[HSE06] CeOF (space group P4/nmm): calculated Eg = 3.78 eV
[HSE06] BaGa2Te4 (space group I422): calculated Eg = 1.13 eV
[HSE06] BaSe2 (space group I4/mcm): calculated Eg = 1.71 eV
[HSE06] NaCd3SeI5 (space group Cm): calculated Eg = 2.94 eV